Computed values

Crystal & Space group & Case & Theory & Result \\
\hline
ScTiSbO$_{6}$ & P2$_{1}$, #4 & - & r2SCAN+rVV10 & density 5.11 g/cm³; energy above the convex hull of competing phases 5 meV atom⁻¹; cohesive energy E$_{c}$ 6.09 eV/atom \\
Y2Rh3AuHg2 & Pmmm & - & r2SCAN+rVV10 & shear modulus G 55 GPa; Young's modulus E 145 GPa \\
Cu$_{3}$ZnO$_{4}$ & P$\bar{1}$, #2 & - & r²SCAN & average volume per atom 10.1 Å³ per atom \\
SrSnSb$_{2}$ & C2/m, #12 & non-spin-polarized & r²SCAN & density 5.49 g/cm³; cohesive energy E$_{c}$ 3.14 eV/atom; electronic density of states at the Fermi level N(E$_{F}$) 0.164 per eV per atom \\
Cu$_{2}$SiO$_{3}$ & Cmc2$_{1}$, #36 & - & r²SCAN & magnetic moment 0.00 μB/atom \\
Zr$_{3}$NbMo$_{4}$N$_{8}$(101) & Pm, #6 & - & r²SCAN & γ$_{surf}$ 1.97 J/m² \\
HfSn$_{2}$ & Cmcm, #63 & - & the learned potential PET-MAD, at its own relaxed structure and not DFT's & V$_{0}$ (MLIP-relaxed structure) 22.65 Å³ per atom; E$_{f}$ (MLIP energies, MLIP-relaxed geometries) -0.220 eV/atom; ΔE$_{MLIP}$ vs. competing phases (all phases MLIP-relaxed) 51 meV atom⁻¹ \\
Fe$_{8}$Sn & R$\bar{3}$, #148 & - & r²SCAN & magnetic moment 2.32 μB/atom \\